First-principles data

Crystal	Symmetry	Case	Theory	Result	measured
CaVF6	P-1	-	r2SCAN+U	rms displacement along one axis at 298 K (Ca) 0.134 Å; rms displacement along one axis at 298 K (V) 0.120 Å; rms displacement along one axis at 298 K (F) 0.171 Å	-
BiInSe3	R3m	point defect Fe_{In}	HSE06 hybrid DFT	transition level above valence band (0/-1) 0.27 eV; transition level below conduction band (0/-1) 0.95 eV	-
Ba3Ir2O9	R-3c	193Ir Mössbauer resonance	r2SCAN meta-GGA	quadrupole splitting (Ir) -0.11 mm/s; field gradient Vzz (Ir) -0.68 ×10²¹ V/m²; field gradient's asymmetry (Ir) 0.00	-
marcasite-type RuTe2	Pnnm	-	GW (G0W0@r2SCAN)	calculated band gap 0.82 eV	RuTe2 (phase not stated): band gap 0.25 eV (thermal gap)
Na6ZnF12	R-3	-	HSE06 hybrid DFT	sizes of the largest moments within atomic spheres (F) 0.50 μB; sizes of the largest moments within atomic spheres (Zn) 0.30 μB	-
CrNi2Pd6	Fmmm	-	r2SCAN with spin–orbit coupling	orbital moments (spins along c, Cr) 0.023 μB; orbital moments (spins along a, Cr) 0.028 μB	-
Ni3RhZn	P2_1/m	-	r2SCAN with spin–orbit coupling	orbital moments (spins along [1 0 −0.21], Rh) 0.048 μB; orbital moments (spins along b, Rh) 0.036 μB	-
KNiIO6	P312	-	r2SCAN meta-GGA	hole polaron mass 19 m_e	-